Calculations on the ligand transfer F* + Ga(NMe2)3 → NMe2* + GaF(NMe2)2, which hands NMe2 to a top In atom (originally bonded to 3 O and 3 F) on fluorine-terminated bixbyite-type In2O3(111) with a F surface density of 3.4 nm⁻² (A = 1.78 nm² per surface cell) with HSE06-D3(BJ)//r2SCAN+rVV10 (remark: r2SCAN+rVV10 missed its lab check on barriers; a higher saddle may lie on the way; its electronic state is in doubt) yield a reverse barrier (from the adsorbed products) of 0.54 eV. Calculations on the etch step (*O)SiF3 + HF(g) + NH3(g) → *OH + NH3(g) + SiF4(g) (HF breaking the last Si-O back bond, with NH3 as the proton's relay; once the site has reacted with 2 HF) on amorphous SiO2 with 1.4 free OH per nm² (at the Si that starts bonded to F at 1.56, F at 1.57, F at 1.58 and O at 1.59 Å, whose 1.59 Å bond breaks, 1.45 nm² cell) with HSE06-D3(BJ)//r2SCAN+rVV10 (remark: r2SCAN+rVV10 missed its lab check on barriers; a barrierless path may exist; a higher saddle may lie on the way; one patch of a glass that a learned potential made; one site of one small amorphous model; the saddle covers only a later part of the step; the saddle covers only part of the step; the surface is metastable, as it has a lower form) yield a reverse barrier (from the adsorbed products) of 0.12 eV. With r2SCAN+rVV10, we obtain for the etch step *In + *PH2 + HF(g) → *In-F + PH3(g) (HF turning PH2 into PH3; once the site has reacted with 2 HF) on unpassivated InP(110) surface (1.47 nm² slab model) (remark: not checked against measurements; a higher saddle may lie on the way; the saddle covers only a later part of the step; the saddle covers only part of the step) a reverse barrier (from the adsorbed products) of 0.60 eV. Calculations on the etch step *ZnF2 + *O + HF(g) + H2O(g) → *ZnF2-F + *O-H + H2O(g), where F is shared with Zn and Zn (HF splitting its H-F bond over ZnF2 and O, with H2O as the proton's relay) on fluorinated wurtzite ZnO(0001), with 5.6 bridging F per nm² (A = 1.08 nm² per surface cell) with HSE06-D3(BJ)//r2SCAN+rVV10 (remark: not checked against measurements; a higher saddle may lie on the way; other bonds change too; the barrier may be largely the molecule's release from another site; the polar slab has an unscreened field; the product isn't quite the equation's) yield a reverse barrier (from the adsorbed products) of 1.16 eV. Calculations on the etch step (*Ge)GeF3 + HCl(g) → *GeH + GeClF3(g) (HCl breaking the last Ge-Ge back bond; once the site has reacted with 2 F2) on F-terminated Ge(100)-(2×1) (one F per dimer atom) (1.28 nm² slab model) with HSE06-D3(BJ)//r2SCAN+rVV10 with a ωB97M-V cluster correction (remark: r2SCAN+rVV10 missed its lab check on barriers; may include the relief of strain in an etched pit; other bonds change too) yield a reverse barrier (from the adsorbed products) of 0.83 eV. Calculations on a Si dangling bond back-bonded to three C atoms near the SiO2/4H-SiC(11-20) interface (0.8 Å into the 4H-SiC from interface 2, total charge -1, reaction: Si-H → H in one of that atom's back bonds) with DFT (r2SCAN) (remark: one path at one site in one model; the same calculation in HSE06 missed its lab check) yield a reverse barrier of 0.17 eV. Calculations on a Si dangling bond (backed by two Si and one Ge, a model of the Pb1 centre) near the interface of SiO2 on Si0.75Ge0.25(001) coherently strained to Si (1.0 Å into the Si0.75Ge0.25 from interface 1, total charge -1, reaction: Si-H → bare Si + H in a nearby bond) with HISS (remark: one path at one site in one model; the products have a lower arrangement; the same calculation in HSE06 missed its lab check) yield a reverse barrier of 0.34 eV. Calculations on the etch step *GaCl + *N + HF(g) + HF(g) → *GaCl-F + *N-H + HF(g), where F is shared with Ga and Ga (HF splitting its H-F bond over GaCl and N, with a second HF as the proton's relay) on GaN(0001) with Cl:Ga(top) = 3:4 (starting geometry around one N atom: N-Ga bonds of 1.93, 1.94, 1.95 and 1.98 Å, in a cell of 1.05 nm²) with ωB97M-V//r2SCAN+rVV10 (remark: not checked against measurements; a higher saddle may lie on the way; other bonds change too; the polar slab has an unscreened field; the product isn't quite the equation's; the saddle covers only a later part of the step; the saddle covers only part of the step) yield a reverse barrier (from an intermediate) of 0.84 eV. Calculations on a dangling bond on an As atom bonded to two Ga atoms and one In atom close to the In0.5Ga0.5As(110)/Al2O3 interface (1.0 Å into the In0.5Ga0.5As from interface 1, the upper (110) face of In0.5Ga0.5As against Al2O3, total charge 0, reaction: among the atoms of As• + HF, a step that breaks As-H and forms As-H) with DFT (r2SCAN) (remark: one path at one site in one model; a more direct path may be much lower; not checked against measurements) yield a reverse barrier of 2.22 eV. Calculations on a near-interface Ge dangling-bond defect backed by one Ge and two Si at SiO2 on relaxed Si0.5Ge0.5(001) (0.5 Å into the Si0.5Ge0.5 from interface 2, total charge 0, reaction: Ge-H + HF → Ge-F + H2) with RPBE (remark: one path at one site in one model; the products have a lower arrangement; not checked against measurements) yield a reverse barrier of 0.90 eV and a reaction energy (final less initial state) of 0.34 eV. Calculations on V_O near the HfO2/Si(001) interface (1.1 Å into the amorphous HfO2 from interface 1, the upper (001) face of Si against HfO2, total charge 0, reaction: the O vacancy + H2 → 2 H on its cations) with HISS (remark: one path at one site in one model; the bonds that change differ from those named; an end point may not be fully relaxed; more than one step, with one saddle converged; the path dips below its end; not checked against measurements) yield a reverse barrier of 1.16 eV. Calculations on the reaction N-H* + VCl4 → N-VCl3* + HCl (first ligand exchange) on β-phase Si3N4(0001) with surface group densities of 6.0 nm⁻² (NH2) and 6.0 nm⁻² (NH) (lateral cell area of 1.50 nm²) with HSE06-D3(BJ)//r2SCAN+rVV10 with a CCSD(T) cluster correction (remark: r2SCAN+rVV10 missed its lab check on barriers; a lower path may exist; other bonds change too) yield a reverse barrier (from the adsorbed products) of 1.23 eV. Calculations on the etch step F(g) → F (on its neighbour Si), with the surface's Si-Si (the named bond) parted (the first reaction of F• near the Si-Si dimer bond of (*Si)2(*SiCl)SiCl) on Si(100)-(2×1):Cl with one Cl on each dimer atom (A = 1.18 nm² per surface cell) with rev-vdW-DF2//r2SCAN+rVV10 (remark: r2SCAN+rVV10 missed its lab check on barriers; a barrierless path may exist; a lower path may exist; another bond may react more easily; its electronic state is in doubt; semilocal DFT tends to lower or remove radicals' barriers; the etchant has already bound at the start; the saddle covers only part of the step; the saddle may be that of another motion) yield a reverse barrier of 1.00 eV. Calculations on the etch step *HfBr3 + HBr(g) → *HfBr3-Br + H (on 1 O), where Br is shared with Hf and Hf (HBr splitting its H-Br bond; once the site has reacted with 3 HBr) on clean amorphous HfO2 surface (A = 1.19 nm² per surface cell) with ωB97M-V//r2SCAN+rVV10 (remark: not checked against measurements; a higher saddle may lie on the way; a lower path may exist; a surface atom is also pulled from its site; one patch of a glass that a learned potential made; other bonds change too; the product isn't quite the equation's; the saddle covers only a later part of the step; the saddle covers only part of the step; the saddle may be that of another motion) yield a reverse barrier of 0.82 eV. Calculations on the etch step *AlF2 + *O + HF(g) + H2O(g) → *AlF2-F + *O-H + H2O(g), where F is shared with Al (HF splitting its H-F bond over AlF2 and O, with H2O as the proton's relay) on non-crystalline Al2O3 bearing 7.2 fluorine atoms per nm² (one Al at the site, starting with bonds of 1.65 and 1.72 Å to F and of 1.79 and 1.82 Å to O, simulation cell of 1.11 nm²) with r2SCAN+rVV10 (remark: not checked against measurements; a higher saddle may lie on the way; one patch of a glass that a learned potential made; one site of one small amorphous model; other bonds change too; the barrier may be largely the molecule's release from another site; the molecule first splits at other atoms; the saddle covers only a later part of the step; the saddle covers only part of the step; the surface is metastable, as it has a lower form) yield a reverse barrier (from an intermediate) of 0.51 eV. Calculations on V_O near the a-ZrO2/a-Al2O3 interface (5.4 Å into the amorphous ZrO2 from interface 1, total charge 0, reaction: the O vacancy + H2 → 2 H on its cations) with RPBE (remark: one path at one site in one model; the H2 is bound to the site; a doubtful saddle; no saddle lies above both ends; more than one step, with one saddle converged; not checked against measurements) yield a reverse barrier of 1.43 eV. With RPBE//r2SCAN+rVV10, we obtain for the etch step (*Ge)GeCl3 → *GeCl + GeCl2(g) (GeCl2 leaving; once the site has reacted with 2 HCl) on (100)-oriented Si0.5Ge0.5 with a 2×1 surface whose dimer atoms each carry one Cl (at the Ge coordinated before reaction to three Cl (2.15, 2.15, 2.16 Å) and one Ge (2.49 Å), the 2.15 Å and 2.49 Å bonds breaking, 1.22 nm² cell) (remark: r2SCAN+rVV10 missed its lab check on barriers; includes the strain of a crowded layer; may include the relief of strain in an etched pit; one random arrangement of the alloy) a reverse barrier (from the adsorbed products) of 1.41 eV. Calculations on an O vacancy near the interface of HfO2 on SiO2 on Si(110) (2.0 Å into the amorphous SiO2 from interface 3, the second interface of SiO2 with HfO2, total charge +1, reaction: H in the O vacancy → the vacancy + H on a nearby anion) with hybrid DFT (HSE06) (remark: one path at one site in one model; the products have a lower arrangement; not checked against measurements) yield a reverse barrier of 0.41 eV and a reaction energy (final less initial state) of 2.24 eV. With RPBE//r2SCAN+rVV10, we obtain for the reaction SbH3(g) → SbH2* + H* (dissociative adsorption) at the two atoms of one dimer (bare As and bare As) on c(4×4)β reconstruction of clean GaAs(001) (the block's central dimer, A_cell = 1.28 nm²) (remark: r2SCAN+rVV10 missed its lab check on barriers; other bonds change too) a reverse barrier of 0.31 eV. Calculations on an unsaturated bond on a Si atom bonded to three other Si atoms, close to the interface of Al2O3 on Si(001) (0.9 Å into the Si from interface 1, the upper (001) face of Si against Al2O3, total charge 0, reaction: Si-H + NH3 → Si-NH2 + H2) with RPBE (remark: one path at one site in one model; an end point may not be fully relaxed; more than one step, with one saddle converged; not checked against measurements) yield a reverse barrier of 1.49 eV. With RPBE//r2SCAN+rVV10, we obtain for the ligand transfer O* + SiF4 → O-SiF3* + F*, which hands F to a top Mg atom (originally bonded to 5 O) on bare (100) facet of MgO (A = 1.41 nm² per surface cell) (remark: not checked against measurements; a higher saddle may lie on the way; a lower path may exist; includes a rearrangement of the surface; the saddle covers only a later part of the step; the saddle covers only part of the step; the saddle may be that of another motion) a reverse barrier of -0.05 eV. Calculations on the ligand transfer F* + SiF2Cl2 → Cl* + SiF3Cl, which hands Cl to a top La atom (originally bonded to 9 F) on (0001)-oriented LaF3 surface (A = 1.33 nm² per surface cell) with ωB97M-V//r2SCAN+rVV10 (remark: r2SCAN+rVV10 missed its lab check on barriers; a higher saddle may lie on the way; other bonds change too; the saddle covers only part of the step) yield a reverse barrier (from the adsorbed products) of 0.83 eV. Calculations on a Ga dangling bond with two Sb and one O back-bond near the Al2O3/Ga-terminated GaSb(001) interface (0.2 Å into the GaSb from interface 1, the upper cation-terminated (001) face of GaSb against Al2O3, total charge 0, reaction: Ga• + H2O → Ga-OH + H) with RPBE (remark: one path at one site in one model; more than one step, with one saddle converged; the released atom ends up bonded, not free; the products have a lower arrangement; not checked against measurements) yield a reverse barrier of 0.57 eV. Calculations on a Si dangling bond (backed by three Si, a centre of the Pb family) near the interface of SiO2 on Si(001) (0.9 Å into the Si from interface 1, total charge 0, reaction: Si• + H2 → Si-H + H) with hybrid DFT (HSE06) (remark: one path at one site in one model; the released atom ends up bonded, not free; the products have a lower arrangement; this method missed its lab check) yield a reverse barrier of 0.40 eV and a reaction energy (final less initial state) of 0.11 eV.